DFT results

SnC4Si7 in Cm by PBEsol => calculated density 3.713 g/cm^3, mean NN distance 1.982 angstrom, unit-cell parameter a 13.01 angstrom, lattice parameter b 3.143 angstrom, unit-cell edge length c 8.337 angstrom, ∠(a, c) of the conventional cell 107.6 °
intermetallic Ag2Al7 in P-31m by EAM (force field) => bulk modulus K 94 GPa
Zr3MnIn6 in Pm by r2SCAN => cell volume per atom 22 Å^3/atom
intermetallic La2Ag3Cu2 in C2/m, In substitutional on Ag (In_Ag) (11-fold site), sublattice concentration 1/12 by r2SCAN+SOC => electronic density of states near the Fermi level (within about 0.4 eV) 0.576 states/eV per atom